r2SCAN on r2SCAN+rVV10 geometries predicts that intact adsorbed HCOOH on pristine GaAs(110) (θ = 0.74 nm⁻²) has a shift of the vacuum level by the adsorbate (relative to the adsorbate-free surface) of -0.42 eV.
r2SCAN with semicore states predicts that an O atom (bonded to 3 In at 2.05 to 2.12 Å) in amorphous In-Ga mixed oxide with a molar In-to-Ga ratio of 3:1 (non-defective cell, melt-quench realization 5) (remark: such values missed their lab check; a learned potential made the glass) has a quadrupole coupling C_Q of ¹⁷O of 4.53 MHz.
r2SCAN+rVV10 predicts that Sb5 adsorbed on single-layer 1T-PtSe$_2$ (most stable structure located, not reacted with the substrate) (remark: this method missed its lab check; the intact adatom is only metastable) has a binding energy per atom against isolated adatoms (positive if bound) of 1.70 eV and an energy to detach one atom as an isolated adatom of 1.35 eV.
DD-RSH-CAM gives Pd on Ge's site in zinc-blende GeSi [F-43m] (remark: less sure for a partly filled d or f shell) a transition level above valence band (+1/0) of 0.13 eV and a transition level below conduction band (+1/0) of 0.88 eV.
r2SCAN on HSE06 geometries gives the vacancy–fluorine complex (VHf–FO) in zircon-type HfSiO$_4$ (charge 0, spin 1/2, about C1 symmetry, nucleus: O with 1 Si at 1.69 Å and 1 Hf at 2.39 Å, with the most spin) (remark: this charge is never the stable one) a quadrupole coupling eQVzz/h of ¹⁷O of -13.5 MHz and a net spin on the atom (in its Voronoi cell) of 0.821 electrons.
r2SCAN+rVV10//rev-vdW-DF2 gives SiN(C(CH$_3$)(NCH$_3$))(CH$_3$)* + I* formation from SiIN(C(CH$_3$)(NCH$_3$))(CH$_3$)* on (110)-oriented, Co/Si-terminated CoSi$_2$ (remark: the same calculation in rev-vdW-DF2 missed its lab check; the barrier may be too low, as DFT didn't follow the whole path) an activation barrier from the adsorbed reactant of 0.31 eV.
optB86b-vdW on r2SCAN geometries predicts that cadmium diffusing by the vacancy mechanism in AlOs [Pm$\bar{3}$m, No. 221] (replacing aluminum, with an aluminum-site vacancy as its partner) (remark: not checked against measurements; an upper bound; activation energies built on it missed their lab check) has a migration barrier (in all three dimensions) of 3.83 eV and a top of the highest hop in which the guest moves (above the lowest guest-vacancy pair) of 3.68 eV.
r2SCAN on HSE06 geometries gives the scandium–lanthanum complex (ScZr–LaZr) in monoclinic ZrO$_2$ [P2$_1$/c, No. 14] (charge -1, spin 1/2, about C1 symmetry, nucleus: Zr with 7 O at 2.02 to 2.37 Å, 2.09 Å from the atom with the most spin) (remark: this charge is never the stable one) a quadrupole coupling eQVzz/h of ⁹¹Zr of -43.5 MHz and a net spin on the atom (in its Voronoi cell) of -0.016 electrons.
r2SCAN+rVV10//rev-vdW-DF2 gives CH$_3$ on O/Mo(110) at an O precoverage of 10.7 atoms/nm² (slab area 1.12 × 10⁻¹⁴ cm² per cell) (remark: the same calculation in rev-vdW-DF2 missed its lab check on clean surfaces; the layer has a lower arrangement that the search missed) an adsorption energy (negative if bound) of -2.34 eV.
r2SCAN predicts that an O atom (bonded to 3 Ga; 2.76 Å from the defect) at an O vacancy with one H 2.8 Å away (charge -1; as H on metal; the missing O was bonded to 3 Ga; the metals nearest to the vacant site are Ga at 1.5 Å, Ga at 1.6 Å, Ga at 2.3 Å, Ga at 2.9 Å and Ga at 3.1 Å) in amorphous Ga-Zn mixed oxide with a molar Ga-to-Zn ratio of 5:1 (remark: such values missed their lab check; a learned potential made the glass; metals trap two of the electrons) has a quadrupole coupling C_Q of ¹⁷O of 6.12 MHz and a field-gradient asymmetry η of 0.53.
HSE06 predicts that an added Al atom (bonded to 5 O at 1.80 to 1.94 Å; 1.2 Å into the amorphous InGa3Zn2O8 from the interface) at Al on Ga's site with added H (charge +1; 1.4 Å into the amorphous InGa3Zn2O8 from the interface) in a stack of amorphous HfO2 on amorphous InGa3Zn2O8 (remark: one small model of the interface) has an intrinsic-atomic-orbital (IAO) charge of Al (ground state) of 1.19 e.
HSE06 on r2SCAN geometries gives a Ga atom (bonded to 4 O; 3.04 Å from the defect) at an O vacancy holding one H (charge -1; as H on metal; the missing O was bonded to 1 In and 3 Ga; nearest metals In at 1.5 Å, Ga at 1.7 Å, Ga at 2.1 Å, Ga at 2.7 Å and Ga at 3.0 Å) in amorphous In-Ga mixed oxide with a molar In-to-Ga ratio of 1:1 (remark: such values missed their lab check; a learned potential made the glass; metals trap two of the electrons, and in HSE06 such forms are almost never as stable as charge +1; includes a lasting rearrangement of the glass) a quadrupole coupling C_Q of ⁷¹Ga of 14.9 MHz.
DD-RSH-CAM gives interstitial Cr in MgZnSe2 [P-4m2] (an ordered alloy) (remark: a lower state may be missing; less sure for a partly filled d or f shell; this method missed its lab check) a transition level above valence band (+2/+1) of 1.61 eV and a transition level below conduction band (+2/+1) of 2.14 eV.
r2SCAN predicts that Sn_i in a-C:H with 36 at.% H (charge 0 e, most stable site in each amorphous cell, cell-averaged) (remark: not checked against measurements; the glass is a bond-switching model) has a solution energy (against bulk Sn) of 1.50 eV and a solution energy (against a free Sn atom) of -1.63 eV.
r2SCAN+rVV10//rev-vdW-DF2 predicts that N$_2$H$_4$* → NH$_2$NH* + H* on Rh(211) precovered with 2.8 CH$_2$CHCH$_2$/nm² (slab area 1.07 × 10⁻¹⁴ cm² per cell) (remark: not checked against measurements; the layer rearranges into a higher form than its reference, and a lower one may exist; the slab's lower magnetic state isn't used) has a reaction energy (each species adsorbed separately) of -0.28 eV.
HISS predicts that an interstitial O atom close to the interface between Al$_2$O$_3$ and 4H-SiC(0001) (0.4 Å into the amorphous Al2O3 from interface 2, the C face, (000-1), of 4H-SiC against Al2O3, bonded to 1 C + 2 Si at charge +2, bonded to 1 Al + 1 C at charge -2, Fermi level at the VBM of 4H-SiC, against O2 molecules) (remark: one site in one model; not checked against measurements) has a formation energy (charge +1) of -2.03 eV and a formation energy (charge 0) of -2.41 eV.